Computed values

Within RPBE ΔSCF on r²SCAN+rVV10 geometries, an S atom (bonded to O) of intact adsorbed SOCl2 on bare TiN(100) surface (coverage 0.86 per nm²) (remark: not checked against measurements; partly dissociated, with a bond stretched by over 18%; at best metastable, as a reacted form is lower) is found to have a core-level S 2p3/2 binding-energy shift (relative to S bonded to O and 2 Cl in gaseous SOCl2, after adding the adsorbate-free surface's work function) of -8.86 eV.

Within HSE06 ΔSCF on r²SCAN+rVV10 geometries, an S atom (in F2S; bonded to 2 F, and to Ge of the surface) of reacted SF4 (split into F2S (on Ge) and 2 × F (on Ge)) on bare Ge(100), with buckled dimers (p(2×2)) (coverage 0.78 per nm²) (remark: not checked against measurements; other products may be lower; less sure, as electrons probably drifted into a level that the hole pulls down) is found to have a core-level S 2p3/2 binding-energy shift (relative to S bonded to 4 F in gaseous SF4) of -6.88 eV.

Within PBEsol ΔSCF on r²SCAN+rVV10 geometries, an S atom (in F4S, which has no bond to the surface; bonded to 4 F) of reacted SF6 (split into F4S (with no bond to the surface) and 2 × F (on Si)) on Si0.5Ge0.5(100) with Si–OH and Ge–H on every dimer, alternating sides along the dimer row (coverage 0.82 per nm²) (remark: not checked against measurements; one random arrangement of the alloy; other products may be lower; less sure, as electrons probably drifted into a level that the hole pulls down; a charge-transfer final state, so the main line may lie higher) is found to have a core-level S 2p3/2 binding-energy shift (relative to S bonded to 6 F in gaseous SF6) of -6.32 eV.

An S atom (bonded to H and C, and to Zn of the surface) of intact adsorbed EtSH on bare zinc-blende ZnS(110) (coverage 0.82 per nm²) was studied in r²SCAN ΔSCF on r²SCAN+rVV10 geometries (remark: not checked against measurements), where its core-level S 2p3/2 binding-energy shift (relative to S bonded to H and C in gaseous EtSH) equals -0.02 eV, its initial-state part of the S 2p3/2 shift (relative to S bonded to H and C in gaseous EtSH) equals 1.85 eV and its final-state (screening) part of the S 2p3/2 shift (relative to S bonded to H and C in gaseous EtSH) equals -1.87 eV.

Within HSE06 ΔSCF on r²SCAN+rVV10 geometries, an S atom (in ClHSSb; bonded to H and Sb; accepting an H bond from O) of the adsorbed product of the step O-SbCl2* + H2S → O-SbCl(SH)* + HCl (earlier: SbCl3 binds at O-H and loses Cl as HCl) on α-cristobalite SiO2(101) surface with 4.9 single silanol groups per nm² (coverage 0.61 per nm²) (remark: not checked against measurements; the product may have lower forms; less sure, as electrons probably drifted into a level that the hole pulls down) is found to have a core-level S 2p3/2 binding-energy shift (relative to S bonded to 2 H in gaseous H2S) of -1.60 eV.

An S atom (bonded to H and C, and to Zr of the surface; donating an H bond to O) of intact adsorbed MeSH on hydroxylated monoclinic ZrO2(-111), with 4.5 bridging OH per nm² (coverage 0.75 per nm²) was studied in HSE06 ΔSCF on r²SCAN+rVV10 geometries (remark: not checked against measurements; at best metastable, as a reacted form is lower), where its core-level S 2p3/2 binding-energy shift (relative to S bonded to H and C in gaseous MeSH) equals -0.88 eV.